crystal & symmetry & case & theory & remark & E$_{surf}$ [J/m2] \\
\hline
V2CAs & P63/mmc & (11-20) surface, 4.6 Å film & SevenNet-0 (machine-learned potential) & - & 2.0 \\
(001)-oriented Hf$_{2}$TiN$_{3}$ surface & Immm, No. 71 & t$_{film}$ = 18.7 Å & CHGNet 0.3.0 (machine-learned potential) & - & 1.2 \\
W3Mo & Cmmm & (010) surface, 9.0 Å film & r2SCAN & - & 3.4 \\
(11-20)-oriented HfTi$_{2}$ surface & P-6m2, No. 187 & t$_{film}$ = 7.0 Å & PET-OMAD-S (machine-learned potential) & - & 1.9 \\
(0001)-oriented hcp Sc surface & P6$_{3}$/mmc, No. 194 & t$_{film}$ = 7.6 Å & rSCAN & doubtful: it includes the strain energy of another functional's geometry & 1.3 \\
(11-20)-oriented Ga$_{3}$AsSb$_{2}$ surface & P3m1, No. 156 & t$_{film}$ = 4.3 Å & PBE & - & 0.4 \\
AgAl & P-6m2 & (11-20) surface, 5.8 Å film & PBE & doubtful: it includes the strain energy of another functional's geometry & 0.8 \\
(010)-oriented HfTiN surface & Cmmm, No. 65 & t$_{film}$ = 11.2 Å & r2SCAN & doubtful: it includes the strain energy of another functional's geometry & 2.8 \\
(010)-oriented HfSnO$_{4}$ surface & Cmmm, No. 65 & t$_{film}$ = 6.8 Å & PBE & doubtful: it includes the strain energy of another functional's geometry & 0.9 \\
(100)-oriented epsilon-Cu$_{3}$Sn surface & Pmmn, No. 59 & t$_{film}$ = 8.5 Å & PBE & doubtful: it includes the strain energy of another functional's geometry & 0.8 \\
(11-20)-oriented Al$_{3}$As$_{2}$Sb surface & P3m1, No. 156 & t$_{film}$ = 8.3 Å & PET-OMat-S (machine-learned potential) & - & 0.6 \\
(001)-oriented scheelite ThGeO$_{4}$ surface & - & t$_{film}$ = 5.7 Å & r2SCAN & - & 1.1 \\